gas-phase reaction MoI3 + SiH4 → MoHI2 + SiH3I; ωB97M-V//PBE0-D3(BJ) (remark: not checked against measurements; the saddle lies below the separated products; oxidative addition wasn't searched); ΔH‡ (298 K), one step, relative to separated reactants: 44.7 kJ/mol; one-step free-energy barrier at T = 298 K and p = 1 bar, measured from the isolated reactants: 88 kJ/mol; one-step free-energy barrier at T = 500 K and p = 1 bar, measured from the isolated reactants: 117 kJ/mol; one-step free-energy barrier at T = 700 K and p = 1 bar, measured from the isolated reactants: 147 kJ/mol
RhSi (011) surface (Pnma), outer planes as cut: Rh2/Rh2/Si2/Si2 at depths of 0.0/0.3/1.0/2.1 Å, axes: 5.6 × 3.1 × 6.4 Å; r2SCAN+rVV10//rev-vdW-DF2 (remark: not checked against measurements); surface energy (at mid-range chemical potentials): 3.10 J m-2
gaseous Si(OH)(OMe)3⁺, doublet, cation of: hydroxytrimethoxysilane; ωB97X-D3(BJ); lowest single-ligand methoxide spin population (Hirshfeld analysis): 0.03; highest net spin population on one methoxy moiety from Hirshfeld partitioning: 0.86
step from cyclo[C(CHCH3)CCHCHCH]* and O* (initial state) to cyclo[C(CHCH2)CCHCHCH]* and OH* (final state) on the Ru(10-15) facet; rev-vdW-DF2 (remark: this method missed its lab check); activation energy relative to the separately adsorbed reactants: 0.91 eV